Crystal  Space group  Case  Theory  Remark  Result
HfCoNiSi2  I-4m2  -  r2SCAN+rVV10  doubtful  formation energy from the elements -0.8 eV atom⁻¹
ordered Ge0.1Si0.9  Cm  -  PET-MAD-S 1.6 (machine-learned potential)  -  formation energy from the elements 0.0 eV atom⁻¹
ordered Hf0.5Zr0.25Ti0.25S2  P-42m  -  SevenNet-l3i5 (machine-learned potential)  -  volume per atom 20 Å^3/atom
Ca4PBiO  I4mm  (100)-plane biaxial strain: +1%, cell clamped out of plane  PBE  -  total energy per atom referenced to zero strain 1.752 meV/atom; mean in-plane stress (negative in compression) 1.104 GPa